Simulation summary

formula & symmetry & system & method & remark & result \\
\hline
[Ni(H$_{2}$O)$_{6}$]²⁺ + C$_{3}$H$_{5}$NO$_{2}$S²⁻ = [Ni(C$_{3}$H$_{5}$NO$_{2}$S)(H$_{2}$O)$_{3}$] + 3 H$_{2}$O (aqueous) & - & ligand, in any protonation state: L-cysteinate & r2SCAN-D4/SMD//B3LYP-D4 with 12 explicit outer waters & the same calculation in ωB97M-V/SMD missed its lab check; the method's mean absolute error on like measurements is 1.9 log units & log K for binding at 25 °C 16.7 \\
amorphous mixed oxide of indium, gallium and zinc in the atomic proportions 3:1:2 & - & H atom (neighbours Zn at 1.73 Å (which has 4 O), In at 1.87 Å (5 O); nearest O at 2.36 and 2.39 Å) at interstitial H (charge 0; as H on metal; nearest metals Zn at 1.7 Å, In at 1.9 Å, In at 2.8 Å, Zn at 2.9 Å and Zn at 3.0 Å) & LAK on r2SCAN geometries & a learned potential made the glass; the structure isn't a minimum in HSE06; this form is never the stable one in HSE06 & isotropic hyperfine coupling a$_{iso}$(¹H) 341 MHz; principal value of A(¹H) with the smallest magnitude 339 MHz; principal value of A(¹H) with the second-largest magnitude 341 MHz; largest-magnitude principal value of the ¹H hyperfine tensor 344 MHz \\
amorphous Si$_{3}$N$_{4}$ with 4.3×10¹⁴ cm⁻² NH$_{2}$ and 4.3×10¹⁴ cm⁻² NH & - & WCl5 adsorbed, surface cell area 1.16 nm², p = 10 Pa & transition-state theory on optB88-vdW//r2SCAN+rVV10 & not checked against measurements; includes a surface proton's move; one patch of a glass that a learned potential made; the slab has a lower form & log10 of the fractional coverage of physisorbed or chemisorbed intact molecules in equilibrium with the gas at 250 °C, not counting reactions 0.0 \\
SiO$_{2}$(101) (α-cristobalite, OCH$_{3}$ coverage 4.9 nm⁻²) & - & reaction aniline → NHPh* + H* (by N-H scission, opening one of the surface's Si-O bonds), surface cell area 1.63 nm², p = 10 Pa & transition-state theory on r2SCAN+rVV10 & this method missed its lab check on sticking probabilities; with estimated vibrations & lg(A/s⁻¹) for the forward reaction of the adsorbed reactant, T = 250 °C 10.5; log10 of the rate constant from the adsorbed state in s⁻¹ at 250 °C -10.0 \\
HBr on the 2×1 reconstructed Ge(100) surface terminated by one H per dimer atom & - & molecular adsorption, coverage 0.78 nm⁻² & RPBE-D3//r2SCAN+rVV10 & not checked against measurements & binding energy to the surface (negative if bound) -0.21 eV \\
W substituting for Ni at the Σ5 (310)[001] symmetric tilt grain boundary in NiAl with the CsCl structure & - & one impurity atom per 0.78 nm² & DFT-r2SCAN & not checked against measurements; the host has moments that may be an artifact & Rice-Wang embrittlement energy per solute atom, signed negative for embrittlers and positive for cohesion enhancers, solute at its lowest-energy site on either fracture surface 0.59 eV; change in work of separation per area, solute in the most favourable surface site on either side of the fracture 0.12 J/m2; ΔE$_{seg}$,surf vs substitutional site in bulk NiAl, most stable site on either fracture surface, negative if bound -0.86 eV \\
cubic Ni$_{3}$Al & Pm$\bar{3}$m & one B atom captured by the Ni monovacancy, B in 5-fold Ni coordination & DFT-r2SCAN & run without spin, though r2SCAN would give the crystal moments; rough, from a coarse k-mesh & relaxation volume ΔV$_{rel}$ 2.1 Å3 \\
gaseous Nb(NtBu)H3 & - & name: (tert-butylimido)trihydridoniobium & ωB97M-V without VV10//ωB97X-D3(BJ) & - & net dipole moment 0.68 D \\
single gas-phase pair of neutral Fe and Pd atoms & - & spin treatment: unrestricted, state: lowest found & scalar-relativistic MP2 & unlike r2SCAN's & net number of unpaired spins at a separation of 1.3 Å 0.00; net number of unpaired spins at a separation of 1.4 Å 2 \\
amorphous HfO$_{2}$ film surface with an areal OH density of 6.7/nm² & - & tetrakis(ethylmethylamido)hafnium adsorbed on a full inhibitor layer of bis(dimethylamino)dimethylsilane (bound by SiMe2(NMe2)2 + H* → SiC4H12N* + C2H7N; 1.7 per nm²), less one molecule per cell,, 1.19 nm² supercell & ωB97M-V//r2SCAN+rVV10 & not checked against measurements; crowded by its periodic images; one patch of a glass that a learned potential made & energy of molecular adsorption, with negative values meaning bound -1.63 eV \\
body-centered cubic Ta & - & H at an interstitial site ($\mathrm{H_{i}}$), most stable configuration on the diffusion path & DFT-r2SCAN & the same calculation in PBEsol missed its lab check & relaxation volume ΔV$_{rel}$ 2.8 Å3 \\
cubic GaAs & - & Ga-site Zn ($\mathrm{Zn_{Ga}}$), charge state -1, free-carrier scattering neglected & PBEsol (partly with r2SCAN force constants) + T-matrix and Boltzmann transport & the same calculation in r2SCAN missed its lab check on dopants that give free carriers; the defect's scattering is probably a little low; the change in the bonds probably reaches beyond the atoms calculated & lattice thermal conductivity (LTC) with 1 × 10^17 defects/cm^3 at T = 300 K 35.9 W/mK; lattice thermal conductivity (LTC) with 1 × 10^18 defects/cm^3 at T = 300 K 35.9 W/mK; k$_{L}$ (300 K, defect conc. 1e19 cm⁻³) 35.6 W/mK; κ$_{ph}$ (T = 300 K, N$_{def}$ = 1 × 10²⁰ cm⁻³) 33.2 W/mK; κ$_{ph}$ (T = 300 K, n$_{def}$ = 1 × 10²¹ cm⁻³) 23.7 W/mK \\
Si(100)-(2×1), with one F on each dimer atom & - & etch step (*Si)2(*SiF)Si• + COF2(g) → (*Si)2(*SiF)SiF + COF(g) (the dangling bond taking F from COF2), 1.18 nm² cell & HSE06-D3(BJ)//r2SCAN+rVV10 with a ωB97M-V cluster correction & not checked against measurements & reactant adsorption energy before reaction (negative means binding) -0.35 eV; energy of the separated products relative to the separated reactants -0.42 eV; energy of the adsorbed product state with respect to the separated reactants -0.72 eV; energy of the desorbed gaseous product relative to its adsorbed state 0.30 eV \\
InGaZnO4 & P2/m & W on In's site next to Zn on Ga's site, Ga and Zn ordered in rows, charge +2, on the In site with 6 O at 2.15 to 2.21 Å & DFT-r2SCAN & - & Bader effective charge of an individual O atom at a distance of 3.0 Å from the defect center -1.19 e; O Bader charge averaged over 3 atoms located 3.1 Å from the center of the defect -1.28 e; Bader effective charge of an individual In atom at a distance of 3.4 Å from the defect center 1.95 e; Bader effective charge of an individual In atom at a distance of 3.8 Å from the defect center 1.95 e; Bader effective charge of an individual O atom at a distance of 3.8 Å from the defect center -1.29 e; Bader effective charge of an individual O atom at a distance of 3.9 Å from the defect center -1.30 e \\
reaction NO* → N* + O* on N-terminated ε-TaN(10-11) & - & - & rev-vdW-DF2 & this method missed its lab check & forward barrier E$_{a}$,fwd, referenced to the adsorbed reactant 0.24 eV \\
bare W(110) & - & reaction Hf(NMe2)4 → C8H23HfN4* + H* (by C-H scission; Hf(NMe2)4 = tetrakis(dimethylamido)hafnium) at a full inhibitor layer of butanal (bound by butanal → C4H7O* + ½ H2; 4.0 per nm²), 1.48 nm² cell & optB88-vdW//r2SCAN+rVV10 & not checked against measurements; a product has no bond to the surface, and might desorb & ΔE, separated reactants → adsorbed products -0.21 eV \\
gaseous Mo(C6H6)2 & - & name: bis(benzene)molybdenum & binary-encounter-Bethe (BEB) theory on Hartree-Fock orbitals with an ωB97M-V threshold & not checked against measurements; Hartree-Fock's electronic state may differ from DFT's & electron-impact ionization rate constant (Maxwellian EEDF, T$_{e}$ = 2 eV) 7.2e-15 m³/s; electron-impact ionization rate constant (Maxwellian EEDF, T$_{e}$ = 3 eV) 2.6e-14 m³/s; electron-impact ionization rate constant (Maxwellian EEDF, T$_{e}$ = 5 eV) 9.3e-14 m³/s; electron-impact ionization rate constant (Maxwellian EEDF, T$_{e}$ = 10 eV) 3.2e-13 m³/s \\
MoSi2 & I4/mmm & off-center P on Mo's site & DFT-PBEsol & not checked against measurements & ΔE$_{f}$ relative to the most stable P site (Mo-rich limit set by E$_{f}$ = 0 for a native defect) 8.86 eV; ΔE$_{f}$ relative to the most stable P site (Si-rich limit set by E$_{f}$ = 0 for a native defect) 0.23 eV; relative formation energy of P (most stable site = 0) at chemical potentials midway between the two limits 4.55 eV \\
Al(CH3)I2 adsorbed on Mo(110) & - & - & RPBE//rev-vdW-DF2 & the same calculation in rev-vdW-DF2 missed its lab check on binding energies; a bond is so stretched that an adsorbate may be little more than its pieces; a pose with a barely broken bond is lower; some starts fell apart, so it may be short-lived & harmonic free energy of adsorption at 10 Pa and 200 °C -1.33 eV; harmonic free energy of adsorption at 10 Pa and 300 °C -1.05 eV; harmonic free energy of adsorption at 10 Pa and 400 °C -0.78 eV \\
TiN (100), bare & - & hexanethiol adsorbed, 1.16 nm² supercell & optB88-vdW//r2SCAN+rVV10 & not checked against measurements; crowded by its periodic images & energy of molecular adsorption, with negative values meaning bound -1.32 eV \\
amorphous gallium-zinc oxide (1:2 Ga:Zn) & - & O atom (bonded to 4 Zn; 3.67 Å from the defect) at interstitial H (charge -1; as a hydroxyl; nearest metals Zn at 2.4 Å, Ga at 2.5 Å, Zn at 2.5 Å, Zn at 2.5 Å and Ga at 3.0 Å) & LAK on r2SCAN geometries & such values missed their lab check; a learned potential made the glass; metals trap two of the electrons, and in HSE06 such forms are almost never as stable as charge +1; the sign means little, as η is near 1 & ¹⁷O C_Q -2.38 MHz \\
the first transition state in the aqueous cleavage of the In-Sb bond of In(OH)2(H2O)-SbH2 (a cluster model of InSb) by H3PO4 & - & 3 further explicit waters, etchant at 1 mol/L, a path on which the metal first binds the new group; at this point: In-O forms & ωB97M-V/SMD//B3LYP-D4 & - & In(central)–Sb(leaving) Wiberg index 1; IAO partial charge of the central In 1.23 e; IAO atomic charge on the departing Sb atom 0.12 e; In-O WBO (bond being formed) 0.13 \\
MeCHO adsorbed on bare Co(0001) & - & molecular adsorption, coverage 1.19 nm⁻² & vdW-DF2 & - & shortest adsorbate–surface C–Co distance 2.05 angstrom \\
two-layer H-MoTe$_{2}$ slab with parallel orientation and AbA-BcB stacking order & - & with -1% biaxial strain applied, stacking notation starts at the bottom, capitals mark anions & optB86b-vdW & not checked against measurements & valence band edge E$_{v}$ relative to the vacuum above the top surface -4.996 eV; E$_{C}$ − E$_{vac}$,top -4.021 eV \\
extra Ru atom in OSG (SiCOH) with a methyl group on every Si & - & q = +2, midgap Fermi level, mean over the most stable site in each supercell & HSE06 on r2SCAN geometries & not checked against measurements; the glass is a bond-switching model & E$_{sol}$ (ref. free Ru atom) 0.95 eV \\
indium-doped zinc blende ZnO, 4.17% of cation sites, with vacancy compensation on 2.08% of cation sites & - & σ = 0, single SQS configuration, Zn$_{45}$In$_{2}$O$_{48}$ & DFT (LDA) & not checked against measurements & total energy difference with respect to the wurtzite phase 15.0 meV per formula unit \\
single gas-phase pair of neutral Si and Sr atoms & - & lowest state found, referenced to the free atoms & scalar-relativistic MP2 & not checked against measurements & pair potential V(r) at r = 0.6 Å 613.9 eV; pair potential V(r) at r = 0.7 Å 373.7 eV; pair potential V(r) at r = 0.8 Å 244.4 eV; pair potential V(r) at r = 0.9 Å 167.2 eV; pair potential V(r) at r = 1 Å 115.3 eV; pair potential V(r) at r = 1.1 Å 77.92 eV \\
monoclinic Ga$_{2}$O$_{3}$ & - & O–Si complex ($\mathrm{O_{i}}$–$\mathrm{Si_{Ga}}$), charge-state-specific ground-state geometry & DD-r2SCAN & not checked against measurements & min eig(P$_{ij}$), elastic dipole tensor, q = +1, E$_{F}$ − E$_{VBM}$ = 0 (positive for expansion) 1.3 eV; intermediate principal value of the force dipole tensor (elastic dipole, positive for dilation of the crystal) in the +1 charge state, E$_{F}$ at the valence band top 5.6 eV; highest elastic dipole principal value for the defect with charge +1, Fermi level at the top of the valence band (expansion positive) 19.1 eV \\
SiClN(C(CH$_{3}$)(NCH$_{3}$))(CH$_{3}$)* + Cl* formation from SiCl$_{2}$N(C(CH$_{3}$)(NCH$_{3}$))(CH$_{3}$)* on (111)-oriented, Ni/Si-terminated NiSi & - & - & rev-vdW-DF2 & - & Si–Cl distance in the transition state, breaking bond 2.72 angstrom; ν‡ (magnitude of the imaginary frequency, fixed slab) 90 1/cm; q$_{ads}$(TS), net Bader charge -0.63 e; change in forward activation energy on including zero-point energy -0.01 eV \\
clean Ru(0001) vs. amorphous Ta$_{2}$O$_{5}$ with 4.7 OH/nm² & - & initial uptake of (benzene)(1,3-cyclohexadiene)ruthenium with no inhibitor, partial pressure of the precursor: 10 Pa & transition-state theory on rev-vdW-DF2//r2SCAN+rVV10 (no better than guessing on published processes) & this method missed its lab check on sticking probabilities; first steps on ideal surfaces, not a film's selectivity; one patch of a glass that a learned potential made; the limits are for a further step that takes 1 s or no time; the slab has a lower form; this approach missed its lab check on selectivity; uptake on Ru(0001) may be too high; uptake on Ta2O5 may be too low & lower estimate of log10 of the relative uptake rate, Ru(0001) vs. Ta$_{2}$O$_{5}$, at T = 150 °C 1.3; lower estimate of log10 of the relative uptake rate, Ru(0001) vs. Ta$_{2}$O$_{5}$, at T = 250 °C 2.1; lower estimate of log10 of the relative uptake rate, Ru(0001) vs. Ta$_{2}$O$_{5}$, at T = 350 °C 2.6; upper limit of the log10 uptake-rate ratio Ru(0001)/Ta$_{2}$O$_{5}$ at 150 °C 14.2; upper limit of the log10 uptake-rate ratio Ru(0001)/Ta$_{2}$O$_{5}$ at 250 °C 15.1; upper limit of the log10 uptake-rate ratio Ru(0001)/Ta$_{2}$O$_{5}$ at 350 °C 15.7 \\
HF-induced splitting of SiH$_{2}$(GeH$_{3}$)-GeH$_{3}$ (SiGe model cluster) at its Si–Ge bond under aqueous conditions & - & explicit solvation by 3 further H2O, 1 mol dm⁻³ etchant, by an associative mechanism & PBE0-D3(BJ)/SMD//B3LYP-D4 & this method missed its lab check & ΔG of the reactant complex vs. separated reactants (25 °C) 26.2 kJ/mol; Gibbs free energy of the first intermediate (adduct) relative to the separated reactants at 25 °C 77.7 kJ/mol; free energy of the second transition state (Si–Ge bond breaking) relative to the isolated reactants at 25 °C 94.5 kJ/mol; G$_{rel}$ of intermediate 2 after bond scission and attachment of a new group to the center (25 °C, reference: separated reactants) 93.3 kJ/mol; Gibbs energy ΔG of the post-reactive complex relative to the reactants at infinite separation (25 °C) -12.9 kJ/mol \\
initially bare wurtzite ZnO(10$\bar{1}$0) with 0.7 O/nm² each replaced by 2 Cl & - & removal of one surface atom as ZnCl2(g), 1.34 nm² surface cell & HSE06//r2SCAN+rVV10 & not checked against measurements; an upper bound & energy cost of removal at the easiest site found, with any ligands abstracted from the surface 2.99 eV \\